DFT results

Calculations on polar orthorhombic (Pca21) ZrO2 with Y on 6.25% of the cation sites, compensating vacancies on 1.56% of the O sites and uncompensated vacancies on 3.12% of the O sites (stress-free, one quasi-random Zr30Y2O61 cell, single domain, axis 1 the long one and 3 along the polarization as counted from fluorite) with r²SCAN+rVV10 (remark: not checked against measurements) yield a piezoelectric tensor element e33 of -1.70 C m⁻², a piezoelectric tensor element e31 of -1.02 C m⁻², a piezoelectric tensor element e32 of -1.56 C m⁻², a piezoelectric tensor element e15 of -0.12 C m⁻² and a piezoelectric tensor element e24 of 0.71 C m⁻².
Calculations on ZrO$_{2}$:Ce in the polar orthorhombic phase at 6.25% cation substitution, the dopants filling adjacent (010) cation planes in turn (stress-free, Zr30Ce2O64 cell, single domain, axis 1 the long one and 3 along the polarization as counted from fluorite) with r²SCAN+rVV10 (remark: not checked against measurements) yield a piezoelectric tensor element e33 of -1.88 C m⁻², a piezoelectric tensor element e31 of -1.66 C m⁻², a piezoelectric tensor element e32 of -1.95 C m⁻², a piezoelectric tensor element e15 of -0.22 C m⁻² and a piezoelectric tensor element e24 of 0.72 C m⁻².
Calculations on wurtzite Ga0.75Sc0.25N with Gd on 16.7% of the cation sites (stress-free, one quasi-random Ga28Sc12Gd8N48 cell, single domain) with r²SCAN+rVV10 (remark: not checked against measurements) yield a piezoelectric tensor element e33 of 2.10 C m⁻², a piezoelectric tensor element e31 of -0.58 C m⁻², a piezoelectric tensor element e15 of -0.30 C m⁻² and a substrate-clamped piezoelectric coefficient (e$_{31}$,f) of -1.87 C m⁻².
Calculations on Ca/Hf co-substituted wurtzite Al$_{0.67}$Sc$_{0.33}$N with cation-site fractions of 2.08% Ca and 2.08% Hf (stress-free, one quasi-random Al30Sc16HfCaN48 cell, single domain) with PBEsol (remark: not checked against measurements) yield a piezoelectric tensor element e33 of 2.77 C m⁻², a piezoelectric tensor element e31 of -0.75 C m⁻², a piezoelectric tensor element e15 of -0.25 C m⁻² and a substrate-clamped piezoelectric coefficient (e$_{31}$,f) of -2.84 C m⁻².
With r²SCAN, we obtain for Zn/Hf co-substituted wurtzite AlN with cation-site fractions of 8.33% Zn and 8.33% Hf (stress-free, one quasi-random Al40Zn4Hf4N48 cell, single domain) (remark: not checked against measurements) a piezoelectric tensor element e33 of 1.69 C m⁻², a piezoelectric tensor element e31 of -0.64 C m⁻², a piezoelectric tensor element e15 of -0.29 C m⁻² and a substrate-clamped piezoelectric coefficient (e$_{31}$,f) of -1.23 C m⁻².
Calculations on polar orthorhombic (Pca21) HfO2 with Sr on 3.12% of the cation sites and compensating vacancies on 1.56% of the O sites ((001) film at +1% biaxial strain, one quasi-random Hf31SrO63 cell, single domain, axis 1 the long one and 3 along the polarization as counted from fluorite) with r²SCAN (remark: not checked against measurements) yield a piezoelectric tensor element e33 of -1.63 C m⁻², a piezoelectric tensor element e31 of -2.47 C m⁻², a piezoelectric tensor element e32 of -1.73 C m⁻², a piezoelectric tensor element e15 of -0.49 C m⁻² and a piezoelectric tensor element e24 of 0.43 C m⁻².
With HSE06, we obtain for Pca2_1 Hf$_{0.5}$Zr$_{0.5}$O$_{2}$:Y with 6.25% Y on the cation sublattice and 1.56% compensating plus 1.56% uncompensated V_O on the O sublattice (stress-free, one quasi-random Hf15Zr15Y2O62 cell, single domain, axis 1 the long one and 3 along the polarization as counted from fluorite) (remark: not checked against measurements) a piezoelectric tensor element e33 of -1.29 C m⁻², a piezoelectric tensor element e31 of -1.55 C m⁻², a piezoelectric tensor element e32 of -1.44 C m⁻², a piezoelectric tensor element e15 of -0.28 C m⁻² and a piezoelectric tensor element e24 of 0.50 C m⁻².
With r²SCAN+rVV10, we obtain for gadolinium-doped wurtzite Al$_{0.75}$Sc$_{0.25}$N (12.5% of cation sites) (stress-free, one quasi-random Al30Sc12Gd6N48 cell, single domain) (remark: not checked against measurements) a piezoelectric tensor element e33 of 2.46 C m⁻², a piezoelectric tensor element e31 of -0.74 C m⁻², a piezoelectric tensor element e15 of -0.31 C m⁻² and a substrate-clamped piezoelectric coefficient (e$_{31}$,f) of -2.21 C m⁻².
With PBEsol, we obtain for La–Si co-doped polar o-phase ZrO$_{2}$ (Pca2_1) with La on 12.5% and Si on 6.25% of cation sites, compensated by vacancies on 3.12% of O sites (stress-free, one quasi-random Zr26La4Si2O62 cell, single domain, axis 1 the long one and 3 along the polarization as counted from fluorite) (remark: not checked against measurements; the polar phase is strongly distorted; functionals disagree widely) a piezoelectric tensor element e33 of -2.46 C m⁻².
With LDA, we obtain for indium-doped wurtzite GaN (16.7% of cation sites) ((0001) film at 0% biaxial strain, one quasi-random Ga40In8N48 cell, single domain) (remark: not checked against measurements) a piezoelectric tensor element e33 of 0.90 C m⁻², a piezoelectric tensor element e31 of -0.50 C m⁻², a piezoelectric tensor element e15 of -0.35 C m⁻² and a substrate-clamped piezoelectric coefficient (e$_{31}$,f) of -0.75 C m⁻².
With PBEsol, we obtain for lanthanum-doped wurtzite Al$_{0.75}$Sc$_{0.25}$N (8.33% of cation sites) ((0001) film at -1% biaxial strain, one quasi-random Al32Sc12La4N48 cell, single domain) (remark: not checked against measurements) a piezoelectric tensor element e33 of 2.23 C m⁻², a piezoelectric tensor element e31 of -0.69 C m⁻², a piezoelectric tensor element e15 of -0.52 C m⁻² and a substrate-clamped piezoelectric coefficient (e$_{31}$,f) of -1.85 C m⁻².
Calculations on titanium-doped HfO$_{2}$ in the polar Pca2_1 phase, Ti on 12.5% of cation sites ((111) film at -2% biaxial strain, one quasi-random Hf28Ti4O64 cell, single domain, axis 1 the long one and 3 along the polarization as counted from fluorite) with LDA (remark: not checked against measurements) yield a piezoelectric tensor element e33 of -1.85 C m⁻², a piezoelectric tensor element e31 of -1.23 C m⁻², a piezoelectric tensor element e32 of -1.62 C m⁻², a piezoelectric tensor element e15 of -0.18 C m⁻² and a piezoelectric tensor element e24 of 0.86 C m⁻².
With r²SCAN+rVV10, we obtain for Ca/Si co-substituted wurtzite AlN with cation-site fractions of 4.17% Ca and 4.17% Si (stress-free, one quasi-random Al44Ca2Si2N48 cell, single domain) (remark: not checked against measurements) a piezoelectric tensor element e33 of 1.49 C m⁻², a piezoelectric tensor element e31 of -0.58 C m⁻², a piezoelectric tensor element e15 of -0.34 C m⁻² and a substrate-clamped piezoelectric coefficient (e$_{31}$,f) of -1.03 C m⁻².
With PBEsol, we obtain for wurtzite GaN with Gd on 8.33% of the cation sites ((0001) film at -1% biaxial strain, one quasi-random Ga44Gd4N48 cell, single domain) (remark: not checked against measurements) a piezoelectric tensor element e33 of 0.85 C m⁻², a piezoelectric tensor element e31 of -0.56 C m⁻², a piezoelectric tensor element e15 of -0.36 C m⁻² and a substrate-clamped piezoelectric coefficient (e$_{31}$,f) of -0.83 C m⁻².
With r²SCAN+rVV10, we obtain for silicon-doped Hf$_{0.5}$Zr$_{0.5}$O$_{2}$ in the polar Pca2_1 phase, Si on 9.38% of cation sites (stress-free, one quasi-random Zr15Hf14Si3O64 cell, single domain, axis 1 the long one and 3 along the polarization as counted from fluorite) (remark: not checked against measurements; functionals disagree widely) a piezoelectric tensor element e33 of -3.33 C m⁻².
Calculations on polar orthorhombic (Pca21) HfO2 with Co on 3.12% of the cation sites and compensating vacancies on 1.56% of the O sites (stress-free, one quasi-random Hf31CoO63 cell, single domain, axis 1 the long one and 3 along the polarization as counted from fluorite) with PBEsol (remark: not checked against measurements) yield a piezoelectric tensor element e33 of -1.28 C m⁻², a piezoelectric tensor element e31 of -1.52 C m⁻², a piezoelectric tensor element e32 of -1.46 C m⁻², a piezoelectric tensor element e15 of -0.23 C m⁻² and a piezoelectric tensor element e24 of 0.64 C m⁻².
With LDA, we obtain for Pca2₁ HfO$_{2}$ with 6.25% Lu on cation sites, compensated by vacancies on 1.56% of O sites ((001) film at 0% biaxial strain, one quasi-random Hf30Lu2O63 cell, single domain, axis 1 the long one and 3 along the polarization as counted from fluorite) (remark: not checked against measurements) a piezoelectric tensor element e33 of -1.34 C m⁻², a piezoelectric tensor element e31 of -1.03 C m⁻², a piezoelectric tensor element e32 of -1.26 C m⁻², a piezoelectric tensor element e15 of -0.11 C m⁻² and a piezoelectric tensor element e24 of 0.68 C m⁻².
Calculations on Gd–Ce co-doped polar o-phase ZrO$_{2}$ (Pca2_1) with Gd on 6.25% and Ce on 3.12% of cation sites, compensated by vacancies on 1.56% of O sites (stress-free, one quasi-random Zr29Gd2CeO63 cell, single domain, axis 1 the long one and 3 along the polarization as counted from fluorite) with r²SCAN (remark: not checked against measurements) yield a piezoelectric tensor element e33 of -1.32 C m⁻², a piezoelectric tensor element e31 of -1.46 C m⁻², a piezoelectric tensor element e32 of -1.76 C m⁻², a piezoelectric tensor element e15 of -0.18 C m⁻² and a piezoelectric tensor element e24 of 0.73 C m⁻².
With PBEsol, we obtain for Pca2₁ Hf$_{0.5}$Zr$_{0.5}$O$_{2}$ with 3.12% Sr on cation sites, compensated by vacancies on 1.56% of O sites ((001) film at 0% biaxial strain, one quasi-random Zr16Hf15SrO63 cell, single domain, axis 1 the long one and 3 along the polarization as counted from fluorite) (remark: not checked against measurements) a piezoelectric tensor element e33 of -1.39 C m⁻², a piezoelectric tensor element e31 of -1.37 C m⁻², a piezoelectric tensor element e32 of -1.63 C m⁻², a piezoelectric tensor element e15 of -0.23 C m⁻² and a piezoelectric tensor element e24 of 0.65 C m⁻².
Calculations on polar orthorhombic (Pca21) HfO2 with Eu on 6.25% of the cation sites and compensating vacancies on 1.56% of the O sites (stress-free, one quasi-random Hf30Eu2O63 cell, single domain, axis 1 the long one and 3 along the polarization as counted from fluorite) with r²SCAN+rVV10 (remark: not checked against measurements) yield a piezoelectric tensor element e33 of -1.45 C m⁻², a piezoelectric tensor element e31 of -1.45 C m⁻², a piezoelectric tensor element e32 of -1.48 C m⁻², a piezoelectric tensor element e15 of -0.21 C m⁻² and a piezoelectric tensor element e24 of 0.60 C m⁻².
With r²SCAN, we obtain for ZrO$_{2}$:(Sc,F) in the polar Pca2₁ phase, 3.12% cation-site Sc and 1.56% anion-site F (stress-free, one quasi-random Zr31ScO63F cell, single domain, axis 1 the long one and 3 along the polarization as counted from fluorite) (remark: not checked against measurements) a piezoelectric tensor element e33 of -1.41 C m⁻², a piezoelectric tensor element e31 of -1.89 C m⁻², a piezoelectric tensor element e32 of -1.85 C m⁻², a piezoelectric tensor element e15 of -0.31 C m⁻² and a piezoelectric tensor element e24 of 0.70 C m⁻².
Calculations on lutetium-doped wurtzite AlN (33.3% of cation sites) ((0001) film at -2% biaxial strain, one quasi-random Al32Lu16N48 cell, single domain) with r²SCAN (remark: not checked against measurements) yield a piezoelectric tensor element e33 of 1.52 C m⁻², a piezoelectric tensor element e31 of -0.72 C m⁻², a piezoelectric tensor element e15 of -0.46 C m⁻² and a substrate-clamped piezoelectric coefficient (e$_{31}$,f) of -1.46 C m⁻².
Calculations on wurtzite AlN with La on 8.33% of the cation sites (stress-free, one quasi-random Al44La4N48 cell, single domain) with PBEsol (remark: not checked against measurements) yield a piezoelectric tensor element e33 of 1.61 C m⁻², a piezoelectric tensor element e31 of -0.63 C m⁻², a piezoelectric tensor element e15 of -0.47 C m⁻² and a substrate-clamped piezoelectric coefficient (e$_{31}$,f) of -1.19 C m⁻².
Calculations on La,Nb-codoped polar orthorhombic ZrO$_{2}$ (Pca2₁) with 6.25% La and 6.25% Nb on the cation sites ((001) film at 0% biaxial strain, one quasi-random Zr28La2Nb2O64 cell, single domain, axis 1 the long one and 3 along the polarization as counted from fluorite) with r²SCAN+rVV10 (remark: not checked against measurements) yield a piezoelectric tensor element e33 of -1.98 C m⁻², a piezoelectric tensor element e31 of -2.13 C m⁻², a piezoelectric tensor element e32 of -1.97 C m⁻², a piezoelectric tensor element e15 of -0.30 C m⁻² and a piezoelectric tensor element e24 of 0.81 C m⁻².
With r²SCAN, we obtain for Al-doped ferroelectric HfO$_{2}$ (Pca21, 6.25% cation substitution, 1.56% of O sites vacant for charge compensation) with dopants filling adjacent (001) cation planes one after another (stress-free, Hf30Al2O63 cell, single domain, axis 1 the long one and 3 along the polarization as counted from fluorite) (remark: not checked against measurements) a piezoelectric tensor element e33 of -1.56 C m⁻², a piezoelectric tensor element e31 of -2.56 C m⁻², a piezoelectric tensor element e32 of -1.46 C m⁻², a piezoelectric tensor element e15 of -0.49 C m⁻² and a piezoelectric tensor element e24 of 0.50 C m⁻².
Calculations on Pca2₁ Hf$_{0.5}$Zr$_{0.5}$O$_{2}$ with 6.25% Mg on cation sites, compensated by vacancies on 3.12% of O sites ((001) film at 0% biaxial strain, one quasi-random Hf15Zr15Mg2O62 cell, single domain, axis 1 the long one and 3 along the polarization as counted from fluorite) with LDA (remark: not checked against measurements) yield a piezoelectric tensor element e33 of -0.76 C m⁻², a piezoelectric tensor element e31 of 0.10 C m⁻², a piezoelectric tensor element e32 of -1.00 C m⁻², a piezoelectric tensor element e15 of 0.19 C m⁻² and a piezoelectric tensor element e24 of 0.91 C m⁻².
With PBEsol, we obtain for polar orthorhombic (Pca21) HfO2 with Si on 6.25% of the cation sites ((111) film at 0% biaxial strain, one quasi-random Hf30Si2O64 cell, single domain, axis 1 the long one and 3 along the polarization as counted from fluorite) (remark: not checked against measurements) a piezoelectric tensor element e33 of -1.92 C m⁻², a piezoelectric tensor element e31 of -2.49 C m⁻², a piezoelectric tensor element e32 of -1.59 C m⁻², a piezoelectric tensor element e15 of -0.61 C m⁻² and a piezoelectric tensor element e24 of 0.83 C m⁻².
With r²SCAN+rVV10, we obtain for cerium-doped Hf$_{0.5}$Zr$_{0.5}$O$_{2}$ in the polar Pca2_1 phase, Ce on 3.12% of cation sites (stress-free, one quasi-random Zr16Hf15CeO64 cell, single domain, axis 1 the long one and 3 along the polarization as counted from fluorite) (remark: not checked against measurements) a piezoelectric tensor element e33 of -1.59 C m⁻², a piezoelectric tensor element e31 of -1.61 C m⁻², a piezoelectric tensor element e32 of -1.68 C m⁻², a piezoelectric tensor element e15 of -0.23 C m⁻² and a piezoelectric tensor element e24 of 0.68 C m⁻².
With r²SCAN+rVV10, we obtain for polar orthorhombic (Pca21) ZrO2 with Si on 6.25% of the cation sites ((111) film at -2% biaxial strain, one quasi-random Zr30Si2O64 cell, single domain, axis 1 the long one and 3 along the polarization as counted from fluorite) (remark: not checked against measurements; the polar phase is strongly distorted) a piezoelectric tensor element e33 of -2.50 C m⁻², a piezoelectric tensor element e31 of -0.58 C m⁻², a piezoelectric tensor element e32 of -2.31 C m⁻², a piezoelectric tensor element e15 of -0.07 C m⁻² and a piezoelectric tensor element e24 of 1.28 C m⁻².
Calculations on Zn/Hf co-substituted wurtzite GaN with cation-site fractions of 25% Zn and 25% Hf (stress-free, one quasi-random Ga24Zn12Hf12N48 cell, single domain) with LDA (remark: not checked against measurements) yield a piezoelectric tensor element e33 of 2.75 C m⁻², a piezoelectric tensor element e31 of -0.56 C m⁻², a piezoelectric tensor element e15 of -0.29 C m⁻² and a substrate-clamped piezoelectric coefficient (e$_{31}$,f) of -2.32 C m⁻².
With r²SCAN+rVV10, we obtain for Pca2₁ ZrO$_{2}$ with 3.12% Be on cation sites, compensated by vacancies on 1.56% of O sites ((001) film at 0% biaxial strain, one quasi-random Zr31BeO63 cell, single domain, axis 1 the long one and 3 along the polarization as counted from fluorite) (remark: not checked against measurements) a piezoelectric tensor element e33 of -2.40 C m⁻², a piezoelectric tensor element e31 of -1.44 C m⁻², a piezoelectric tensor element e32 of -2.29 C m⁻², a piezoelectric tensor element e15 of 0.03 C m⁻² and a piezoelectric tensor element e24 of 0.76 C m⁻².
With LDA, we obtain for yttrium-doped wurtzite GaN (16.7% of cation sites) (stress-free, one quasi-random Ga40Y8N48 cell, single domain) (remark: not checked against measurements) a piezoelectric tensor element e33 of 1.43 C m⁻², a piezoelectric tensor element e31 of -0.62 C m⁻², a piezoelectric tensor element e15 of -0.37 C m⁻² and a substrate-clamped piezoelectric coefficient (e$_{31}$,f) of -1.21 C m⁻².